the cleavage of the Zr–O bond of the zirconium silicate cluster model Zr(OSiH3)2(OH)-OSiH3 by HF2⁻ in water (3 further explicit waters, etchant at 1 mol/L, a path on which the metal first binds the new group) was studied in r2SCAN-D4/SMD//B3LYP-D4 (remark: this method missed its lab check; the change with temperature is unreliable; another path, with a much lower barrier, may be taken instead; the metal has fewer neighbors than in many solids, so may react far more easily than its film; the metal may hold too few waters; ωB97M-V's barriers on metals are below measured ones; forms with a further bridge, which can be much lower, were left out), where its log10 of the pseudo-first-order Eyring rate constant per bond in s⁻¹ at 80 °C and 1 mol/L etchant equals 4.6.